formula  symmetry  functional  remark  ΔEf [eV/atom]
Sr₂LaSnO  P4/mmm  hybrid DFT (HSE06)  -  -1.5
Mg₂Pt₃Si  R-3m  DFT (r2SCAN)  -  -0.9
Zr5TaSiC3  P3m1  DFT (LDA)  -  -0.6
Cu₂AuSn  P4/mmm  DFT-PBEsol  -  0.0
Na3CrH6  C2/m  GAM  -  0.0
InAlBSb₃  Cc  DFT (LDA)  -  0.1
ScRuC₂  P4/nmm  hybrid DFT (HSE06)  -  -0.2
Co₃BSn  Pm-3m  LAK  -  0.3
Cr8Ir  I4/mmm  AM05  doubtful: it includes the strain energy of another functional's geometry  0.0
Ba2MnSO6  P4/mmm  DFT-PBEsol  not the ground state  -1.9
SnPSe₂  P2₁/m  SevenNet-l3i5 (machine-learned potential)  -  -0.2
NbNi₇  P-6m2  SevenNet-l3i5 (machine-learned potential)  -  -0.1
La₄Sn₃  R-3  hybrid DFT (HSE06)  -  -0.9
Ta₃TiC₂Ge₂  P3m1  r2SCAN+SOC  -  -0.7
Au₄Cu₃  Immm  optB88-vdW  doubtful: it includes the strain energy of another functional's geometry  0.0
Mn₂Fe₂Ge₂N  C2/m  MS-PBEl  doubtful: it includes the strain energy of another functional's geometry  0.0
CaIn₂BaCl₆  R3  DFT-PBEsol  -  -1.8
Ir₇GeSi₆  P4/mmm  BEEF-vdW  doubtful: it includes the strain energy of another functional's geometry  -0.3
Y₃Pd₄As₄  Immm  DFT (r2SCAN)  -  -1.1
Ir₂AgPt₃Ni₂Al₈  Amm2  DFT (r2SCAN)  -  -0.8
Na₄Ag₂I₅Cl  C2/m  AM05  doubtful: it includes the strain energy of another functional's geometry  -1.1
Nb₃Mo₂Cu₂  R3m  DFT-PBEsol  -  0.3
IrCo4Ni2  R3m  DFT (r2SCAN)  -  0.1
Mg₆TeSe₅  C2/m  hybrid DFT (HSE06)  doubtful: it includes the strain energy of another functional's geometry  -1.3